DFT results

| Formula | Space group | Functional | Calculated Eg [eV] |
|---|---|---|---|
| In4AsP3 | P-43m, No. 215 | DFT-PBE | 0.18 |